First-principles data

Task: estimate the LDA result for Cd5ZnSe3Te3 (space group Cm).
Answer: computed largest energy gap near the Fermi level 0.266 eV and computed gap between the highest occupied and lowest unoccupied levels 0.266 eV

Task: estimate the PBE result for Ba2ZrHfO6 (space group P4/mmm, no. 123).
Answer: computed largest energy gap near the Fermi level 3.240 eV and computed gap between the highest occupied and lowest unoccupied levels 3.240 eV

Task: estimate the PBE result for spinel MgGa2O4.
Answer: computed largest energy gap near the Fermi level 3.710 eV and computed gap between the highest occupied and lowest unoccupied levels 3.710 eV

Q: What does PBEsol+U give for the point defect Fe_Ti in BaPbTi2O6 (space group Imm2, no. 44) (with 25% iron) (remark: doubtful)?
A: The computed largest energy gap near the Fermi level is 1.406 eV.

Task: estimate the PBE0 result for gamma-Si3N4 (space group Fd-3m, no. 227).
Answer: computed largest energy gap near the Fermi level 5.419 eV and computed gap between the highest occupied and lowest unoccupied levels 5.419 eV
In the lab, Si3N4 (Fd-3m) shows a band gap of 5.05 eV (γ, spinel).

Q: What does vdW-DF-cx give for GaAl4Sb5 (space group Imm2, no. 44)?
A: The computed largest energy gap near the Fermi level is 1.020 eV and the computed gap between the highest occupied and lowest unoccupied levels is 1.020 eV.
In the lab, Al0.8Ga0.2Sb (alloy, F-43m) shows a band gap of 1.49 eV (300 K, cast ingot, p-type 8.6e17 to 2.8e18 cm-3, optical).

Q: What does PBEsol give for the neutral point defect V_Sc (site 1 of 2) in Sc2InAlO6 (space group R3, no. 146) (simulation box of 40 atoms)?
A: The computed largest energy gap near the Fermi level is 3.367 eV and the computed gap between the highest occupied and lowest unoccupied levels is 0.040 eV.

Q: What does PBE+D3 give for In2Ga2P3As (space group Pmm2, no. 25)?
A: The computed largest energy gap near the Fermi level is 0.645 eV and the computed gap between the highest occupied and lowest unoccupied levels is 0.645 eV.